Computed values

DFT-r2SCAN predicts that Si on C's site next to Si on C's site in 4H-SiC [P63mc] (4H polytype, charge 0, Cs symmetry, local vibrational mode: the 2nd highest of 5, mainly a stretch of Si-Si, in a phonon gap) (remark: its lab check passed, but had no case like this) has an isotope shift of the harmonic wavenumber (³⁰Si in place of ²⁸Si at the defect's Si) of -6.8 cm-1 and an isotope shift of the harmonic wavenumber (³⁰Si in place of ²⁸Si at a nearby Si) of -9.7 cm-1.
a mean-field microkinetic model on optB88-vdW//rev-vdW-DF2 (worse than guessing on published processes) predicts that thermal ALD of Ru on Ru(0001) from Ru(acac)2(CO)2, then HCOOH (doses: 10 Pa for 2 s then 100 Pa for 10 s, with 5 s purges, acac: acetylacetonate) (remark: this model missed its lab check; the model has no sink for the precursor's carbon, so any that stays limits growth; no growth of Ru, with solid C favoured; that may be false, as this functional puts deposition too far uphill) has a net Ru growth per cycle (200 °C) of 0.028 atoms/nm².
PBEsol on HSE06 geometries predicts that substitutional Mg on the Si site adjacent to a Na interstitial in low quartz (SiO<sub>2</sub>) (charge 0, spin 1/2, about C1 symmetry, nucleus: Si with 4 O at 1.60 to 1.64 Å, 1.64 Å from the atom with the most spin) has a net spin on the atom (in its Voronoi cell) of 0.002 electrons.
LAK ΔSCF on r²SCAN geometries gives an In atom (neighbours O at 2.05, 2.05, 2.15, 2.24 and 2.28 Å; nearest metal Zn at 3.06 Å) in amorphous In-Ga-Zn-O (In:Ga:Zn = 2:1:3) (defect-free, melt-quenched sample 4) (remark: not checked against measurements; a learned potential made the glass) a core-level In 3d binding-energy shift (relative to its element's mean in the defect-free film) of 0.12 eV.
LAK on r²SCAN geometries gives an O atom (bonded to 3 In and 1 Zn; 2.96 Å from the defect) at an O vacancy holding one H (charge +1; as H on metal; the missing O was bonded to 1 In and 2 Zn; nearest metals Zn at 1.8 Å, Zn at 1.9 Å, In at 2.0 Å, In at 3.2 Å and In at 3.7 Å) in amorphous indium-zinc oxide (5:1 In:Zn) (remark: such values missed their lab check; a learned potential made the glass) a quadrupole coupling C_Q of ¹⁷O of 1.80 MHz.
HISS gives substitutional Re on the Ga site in GaP (N↑ − N↓ equivalent to 1 μB at q = +1 and 0 μB at q = 0) (remark: such barriers missed their lab check, and real ones can be far lower) a Marcus capture barrier (hole capture at charge 0) of 0.46 eV.
ωB97M-V/SMD//B3LYP-D4 predicts that the breaking of the In-N bond in a cluster model of InN, In(NH<sub>2</sub>)<sub>2</sub>(NH<sub>3</sub>)-NHIn(NH<sub>2</sub>)<sub>2</sub>(NH<sub>3</sub>), on reaction with OH⁻ in the aqueous phase (reactants plus 3 explicit H2O, etchant conc. 1 M, hydrolysis route) (remark: this method missed its lab check; the metal has fewer neighbors than in many solids, so may react far more easily than its film; the metal may hold too few waters; ωB97M-V's barriers on metals are below measured ones; forms with a further bridge, which can be much lower, were left out) has a Gibbs energy barrier at 25 °C (largest rise from the reactants or any minimum reached first) of 44.4 kJ/mol and a log10 of the Eyring rate per bond in s⁻¹ (25 °C, 1 mol/L of etchant) of 5.0.
TASK gives a 3H-decorated Si vacancy near the HfSiO<sub>4</sub>/Si(001) interface (3.1 Å beneath the top (001) surface of Si in contact with HfSiO<sub>4</sub>, interface 1) (remark: one site in one model; the same calculation in HSE06 missed its lab check) a transition level above valence band of Si (+1/0) of 0.07 eV and a transition level above valence band of Si (0/-1) of 0.87 eV.
DFT-HSE06 predicts that a B-site vacancy in h-BN [No. 194] (at the measured lattice, charge 0, spin 1/2, about C2v symmetry, nucleus: N with 2 B at 1.40 to 1.41 Å, with the most spin, mean of 2 alike) (remark: may be spin-contaminated) has a net p spin on the atom (in its PAW sphere) of 0.548 electrons.
DFT-r2SCAN predicts that cubic CoAl [No. 221] (under [100] uniaxial tensile stress) (remark: run without spin, though a magnetic state lies lower at the highest stress; past the first instability in r2SCAN) has a true tensile stress (at 57.5% tensile strain) of 47.9 GPa, a true tensile stress (at 60% tensile strain) of 48.3 GPa, a true tensile stress (at 62.5% tensile strain) of 48.5 GPa, a true tensile stress (at 65% tensile strain) of 48.4 GPa, a true tensile stress (at 67.5% tensile strain) of 47.9 GPa and a true tensile stress (at 70% tensile strain) of 47.3 GPa.
optB88-vdW//rev-vdW-DF2 gives the reaction Ti(N(CH3)2)3Cp(g) + [AlCl3]2(g) + 3 H2(g) → TiAl(s) + AlCp(g) + 3/2 HN(CH3)2(g) + 3/2 CH3NCH2(g) + 6 HCl(g) (remark: this method missed its lab check, putting depositions too far uphill) an electronic reaction energy of 11.96 eV, a reaction free energy with each gas at 1 bar (200 °C) of 8.03 eV, a reaction free energy with each gas at 1 bar (300 °C) of 7.26 eV and a reaction free energy with each gas at 1 bar (400 °C) of 6.50 eV.
r²SCAN + T-matrix and Boltzmann transport predicts that substitutional Ir on the Ga site in GaAs (charge state +1, 1 unpaired electron, free-carrier scattering neglected, defect concentration 1 × 10²⁰ cm⁻³, T = 300 K, RTA) (remark: this method missed its lab check on dopants that give free carriers; the defect's scattering is probably a little low; leaves out scattering by the defect's spin or reorientation; rough, as its electronic state depends on the k-points) has a phonon frequency (below which 50% of the heat is carried) of 2.3 THz and a phonon mean free path (below which 50% of the heat is carried) of 60 nm.